Simulation summary

BaZn (Pm-3m) was studied in DFT-LDA, where its density of states within about 0.2 eV of the Fermi level equals 0.732 states/eV per atom and its mean Fermi velocity equals 6.529 10⁵ m/s.